Calculated properties

Pd2Pt2Al in C2/m, on the lattice of Ni2Pt2Al / DFT (PBEsol) / lowest optical phonon at the zone centre (negative if imaginary) 129.7 cm⁻¹
PtSrBaBr in No. 11, cell parameters taken from BaSrPtI / MACE-MPA-0 (machine-learned potential) / lowest optical phonon at the zone centre (negative if imaginary) 22.04 cm⁻¹
TiVP in P-62m / MACE-MPA-0 (machine-learned potential) / lowest optical phonon at the zone centre (negative if imaginary) 184.3 cm⁻¹
δ-Al3Pd2, pressure: 4.5 GPa / DFT (PBEsol) / lowest optical phonon at the zone centre (negative if imaginary) 156.2 cm⁻¹
ordered In0.6Ga0.4N in No. 119 / DFT (PBEsol) / lowest optical phonon at the zone centre (negative if imaginary) 82.59 cm⁻¹ / mean lattice thermal conductivity at 300 K 66.62 W/(m K) / lattice thermal conductivity across the c axis at 300 K 77.88 W/(m K) / mean lattice thermal conductivity at 300 K with a single isotope of each element 69.57 W/(m K)
PtSnTiS6 in No. 146, +2.4% (0001) biaxial strain / SevenNet-0+D3(BJ) (machine-learned potential) (remark: doubtful: it relaxed to a cell whose proportions differ from the given one's by over 8%) / lowest optical phonon at the zone centre (negative if imaginary) 58.21 cm⁻¹
GaTlLi2Te4 in No. 82, +2% [001] uniaxial strain / DFT (PBEsol) / lowest optical phonon at the zone centre (negative if imaginary) 34.84 cm⁻¹
Sr2Fe2OS2Br2 in I4/mmm / MACE-MPA-0 (machine-learned potential) / lowest optical phonon at the zone centre (negative if imaginary) -120.9 cm⁻¹